{"compound": "orthorhombic Sc3HfZr4", "space_group": "Pmm2", "method": "r²SCAN", "D(EF) with spin-orbit interaction [per eV per atom]": 1.10, "spin-orbit-corrected cohesive energy E_coh [eV per atom]": 5.00}
{"compound": "tetragonal Cu2TaS4", "space_group": "P-42m", "method": "r²SCAN+rVV10", "D(EF) with spin-orbit interaction [per eV per atom]": 0.44, "spin-orbit-corrected cohesive energy E_coh [eV per atom]": 4.68}
{"compound": "Ti5Sn2Sb", "space_group": "Pbam", "method": "r²SCAN", "D(EF) with spin-orbit interaction [per eV per atom]": 0.62}
{"compound": "Hf4BCS2", "space_group": "P2/m", "method": "r²SCAN", "D(EF) with spin-orbit interaction [per eV per atom]": 0.29, "spin-orbit-corrected cohesive energy E_coh [eV per atom]": 6.82}
{"compound": "LaPtAu", "space_group": "C2/m", "method": "r²SCAN", "D(EF) with spin-orbit interaction [per eV per atom]": 0.53}
{"compound": "cubic CaPt4Ge12", "space_group": "Im-3", "method": "r²SCAN", "D(EF) with spin-orbit interaction [per eV per atom]": 0.47}
{"compound": "Ba3La4Te8", "space_group": "C2/m", "method": "r²SCAN+rVV10", "D(EF) with spin-orbit interaction [per eV per atom]": 0.36}
{"compound": "tetragonal ZrCuSn2", "space_group": "P4/nmm", "method": "r²SCAN", "D(EF) with spin-orbit interaction [per eV per atom]": 0.49}
{"compound": "Zr4Ir7Ge6", "space_group": "Im-3m", "method": "r²SCAN", "D(EF) with spin-orbit interaction [per eV per atom]": 0.22}
{"compound": "tetragonal Sc2IrIn", "space_group": "P4/mmm", "method": "r²SCAN", "D(EF) with spin-orbit interaction [per eV per atom]": 0.51}
{"compound": "orthorhombic Pd8AuBi2", "space_group": "Imm2", "method": "r²SCAN", "D(EF) with spin-orbit interaction [per eV per atom]": 0.54}
{"compound": "MnCu3Au4", "space_group": "Pmma", "method": "r²SCAN", "D(EF) with spin-orbit interaction [per eV per atom]": 0.29}